Calculated properties

formula	space group	case	theory	remark	E_vac − EF [eV]
monoclinic Al2CuTi3	P2/m, no. 10	(001) face, film 20.5 angstroms in thickness	vdW-DF3-opt2	-	4.44
monoclinic Bi5Y6Te	C2/m, no. 12	(010) face, film 6.6 angstroms in thickness	HSE06	-	3.70
ZrV2SnSe8	C2	sheet, 1 layer	vdW-DF-cx	-	5.60
Rh3Pt7	-	(100) film, about 14 Å thick ({110} on the underlying cubic axes), with Au for the outermost Pt	SG4	-	4.77
MgHfN2	R-3m	(10-10) surface, 5.5 Å film	PBEsol	-	4.25
orthorhombic FeTaSi	Pnma, no. 62	(100) face, film 12.2 angstroms in thickness	LDA	doubtful: the result may owe much to the strain of another method's geometry	4.85
ScTa2Ga4	-	(101) film, about 13 Å thick (on the ordered crystal's own axes), with In for the outermost Ga	HLE17	-	4.97
MoReS4	Pc	sheet, 1 layer	rev-vdW-DF2	-	4.65
tetragonal Zn2Hf3	P4/mmm, no. 123	(110) face, film 9.1 angstroms in thickness	PBEsol	-	4.30
tetragonal In2PdIrBa	P4/nmm, no. 129	(100) face, film 9.3 angstroms in thickness	LDA	-	3.54
layered perovskite Sr2RuO4	I4/mmm	(001) surface, 6.3 Å film	LDA	-	2.77
orthorhombic Mn3P	Cmcm, no. 63	(001) face, film 6.9 angstroms in thickness	HSE06	not the ground state	3.69
Ga2ZrSc2	-	(101) film, about 12 Å thick, orientation given in the ordered crystal's axes, with indium in place of the outermost gallium	HSE06	-	3.53
orthorhombic AlAu	Pnma, no. 62	(100) face, film 6.2 angstroms in thickness	LDA	-	4.49
SnCo	-	(10-10) film, film thickness ~10 Å	PBEsol+SOC	-	4.32
tetragonal IrHf2Si2	P4/mbm, no. 127	(100) face, film 12.4 angstroms in thickness	r2SCAN	-	3.92